{"formula": "orthorhombic LaBiTe", "sg": "Pnma, no. 62", "xc": "r²SCAN+rVV10", "volume [Å³/atom]": 32.8}
{"formula": "FeB-type ZrGe", "xc": "r²SCAN", "volume [Å³/atom]": 18.8}
{"formula": "elpasolite Rb2NaCrF6", "xc": "Boltzmann equation in the hybrid HSE06", "remark": "without scattering by spins", "ratio of the best direction's lattice thermal conductivity to the worst's at 300 K by the Boltzmann equation in HSE06": 1.00, "lattice thermal conductivity in its worst direction at 300 K by the Boltzmann equation in HSE06 [W/(m K)]": 2.03, "mean lattice thermal conductivity in HSE06 at 300 K [W/(m K)]": 2}
{"formula": "monoclinic Ba2Nd3Te6", "sg": "C2/m, no. 12", "xc": "r²SCAN", "phonon-limited resistivity at 300 K [μΩ cm]": 52.0}
{"formula": "monoclinic Cu2MgSiSe2S2", "sg": "C2, no. 5", "xc": "HSE06+D3", "net moment [μB/atom]": 0.00}
{"formula": "hexagonal ZrNbHgC", "sg": "P63mc, no. 186", "xc": "r²SCAN", "density [g/cm³]": 9.80, "energy above competing phases [meV/atom]": 41, "cohesive energy [eV/atom]": 5.61, "states at Fermi level [per eV per atom]": 0.50}
{"formula": "rhombohedral MnCo5Al4", "sg": "R-3m, no. 166", "xc": "Meep, on r²SCAN", "wire-grid extinction ratio at 365 nm [dB]": 29.0, "wire-grid transmittance at 365 nm [%]": 65}
{"formula": "Sc2TeSe2", "sg": "Immm", "xc": "perturbation theory (r²SCAN)", "electronic permittivity, as AMSET was given it": 9.5}
{"formula": "rhombohedral AlGeAs", "sg": "R3m, no. 160", "xc": "r²SCAN", "lattice thermal conductivity in its best direction at 300 K by the Boltzmann equation in r2SCAN [W/(m K)]": 53.39}
{"formula": "monoclinic Cu2CdSnSe3S", "sg": "Cm, no. 8", "xc": "r²SCAN", "shear modulus [GPa]": 23, "Young's modulus [GPa]": 61}
{"formula": "Y3ScO6", "sg": "R-3", "xc": "Boltzmann equation in r²SCAN", "share of the lattice thermal conductivity that is tunnelling between modes at 600 K by the Boltzmann equation in r2SCAN [%]": 11.58, "ratio of the best direction's lattice thermal conductivity to the worst's at 600 K by the Boltzmann equation in r2SCAN": 1.11, "lattice thermal conductivity in its worst direction at 600 K by the Boltzmann equation in r2SCAN [W/(m K)]": 5.55, "mean width of the phonons, as a share of their frequency, at 600 K by the Boltzmann equation in r2SCAN [%]": 3.22, "mean lattice thermal conductivity in r2SCAN at 600 K [W/(m K)]": 5.96}
{"formula": "rock-salt LaSe", "sg": "Fm-3m, no. 225", "xc": "r²SCAN", "London penetration depth without defects in r2SCAN, with any correction for spin-orbit coupling [nm]": 44, "coherence length without defects [nm]": 1144, "product of λ and the phonons' mean square energy in r2SCAN, with any correction for spin-orbit coupling [meV²]": 77, "logarithmic mean energy of the phonons that couple in r2SCAN, with any correction for spin-orbit coupling [meV]": 11.3}